According to r²SCAN, Mg-segregated W(001)/TiN(001) coincidence interface (site of lowest segregation energy, one solute atom per 0.80 nm², near-coincidence match of 8:9 surface cells, in-plane rotation 45°, misfit accommodated by straining TiN -0.2% and -0.2%) (remark: an idealized interface, with no sites tried inside the TiN) has a closest Mg-N separation at the solute atom of 2.59 angstrom, a closest Mg-Ti separation at the solute atom of 2.66 angstrom, a closest Mg-W separation at the solute atom of 2.73 angstrom, a Bader charge of solute Mg of 1.55 e and a Voronoi volume of the Mg solute of 16.5 Å3.